NaCoF3 (Pnma); r2SCAN+U; calculated density 3.94 g/cm3; energy above the lowest-energy combination of other phases -23 meV atom⁻¹
Na3TiF6 (P21/c); r2SCAN+U; calculated density 3.04 g/cm3; energy above the lowest-energy combination of other phases -18 meV atom⁻¹
KV2SiO6 (Cc); r2SCAN+U; calculated density 3.58 g/cm3
BEuIr3 (Fd-3m); r2SCAN meta-GGA; calculated density 14.08 g/cm3; energy above the lowest-energy combination of other phases 563 meV atom⁻¹; E_coh 5.97 eV/atom; electronic density of states at the Fermi level N(E_F) 0.94 per eV per atom
Mo2NbSb4Ti2 (Cm), spin polarization neglected; r2SCAN meta-GGA; calculated density 7.77 g/cm3; E_coh 4.46 eV/atom; electronic density of states at the Fermi level N(E_F) 0.589 per eV per atom
Cl4MgNa2 (Pbam); r2SCAN meta-GGA; calculated density 2.27 g/cm3; energy above the lowest-energy combination of other phases 8 meV atom⁻¹; E_coh 3.42 eV/atom
Cl6ReTl2 (Fm-3m); r2SCAN+rVV10; calculated density 5.81 g/cm3; energy above the lowest-energy combination of other phases -108 meV atom⁻¹; E_coh 3.45 eV/atom
NaO6TaW (P3), spin polarization neglected; r2SCAN meta-GGA; calculated density 6.74 g/cm3; E_coh 6.37 eV/atom
V4Os3Si (Im-3m); r2SCAN meta-GGA; calculated density 12.30 g/cm3; E_coh 6.24 eV/atom; electronic density of states at the Fermi level N(E_F) 0.80 per eV per atom
TlPaSe3 (Pm-3m); r2SCAN+rVV10; calculated density 6.92 g/cm3; energy above the lowest-energy combination of other phases 62 meV atom⁻¹; E_coh 4.61 eV/atom
NaLiAuBi (Pmmn); r2SCAN+rVV10; calculated density 7.74 g/cm3; energy above the lowest-energy combination of other phases 35 meV atom⁻¹; E_coh 2.69 eV/atom
GdN5Ti3Y (R3m); r2SCAN meta-GGA; calculated density 6.73 g/cm3; energy above the lowest-energy combination of other phases 119 meV atom⁻¹; E_coh 6.41 eV/atom; electronic density of states at the Fermi level N(E_F) 0.34 per eV per atom
CaP2RuZn (P4/nmm), spin polarization neglected; r2SCAN meta-GGA; calculated density 4.90 g/cm3; E_coh 4.14 eV/atom; electronic density of states at the Fermi level N(E_F) 0.22 per eV per atom
Co4MnP (P4/nmm); r2SCAN meta-GGA; calculated density 8.14 g/cm3; energy above the lowest-energy combination of other phases 139 meV atom⁻¹; E_coh 4.44 eV/atom; electronic density of states at the Fermi level N(E_F) 0.52 per eV per atom
K2NiO3 (Cmcm); r2SCAN+U; calculated density 2.90 g/cm3
BGa3H16Li4 (Cm); r2SCAN meta-GGA; calculated density 1.75 g/cm3; energy above the lowest-energy combination of other phases 22 meV atom⁻¹; E_coh 2.63 eV/atom